Simulation summary

Ba3CaMg (Cmcm), Ba_{Ca}⁰, supercell of 30 atoms by DFT (r2SCAN) -> density of states within about 0.4 eV of the Fermi level 1.360 states/eV per atom
SrRhGe3 (I4mm), Vac_{Sr}⁰, supercell of 25 atoms by DFT-PBEsol -> density of states within about 0.4 eV of the Fermi level 0.472 states/eV per atom
ZrIr2In (I4/mmm), Al_{In}, sublattice concentration 1/8 by AM05 -> density of states within about 0.4 eV of the Fermi level 0.260 states/eV per atom
Y4ZnSe3 (I4/mmm), P_{Se} (site 1 of 2), sublattice concentration 1/12 by r2SCAN+D3(BJ) -> density of states within about 0.4 eV of the Fermi level 0.475 states/eV per atom
La2Au6Al (P-3m1), neutral Au interstitial, 27-atom cell by r2SCAN+D3(BJ)-ATM -> density of states within about 0.4 eV of the Fermi level 0.457 states/eV per atom
MgAg2Sn (P4/mmm), Pb substituting for Sn, 1 in 8 by TM -> density of states within about 0.4 eV of the Fermi level 0.300 states/eV per atom
Fe2CoNiPt2 (Amm2) by GAM -> density of states within about 0.4 eV of the Fermi level 0.684 states/eV per atom, spin polarisation near the Fermi level -59.57 %, largest spin moment on one atom 3.166 μB
Ti2WRu (P4/mmm) by DFT-PBEsol -> density of states within about 0.4 eV of the Fermi level 0.820 states/eV per atom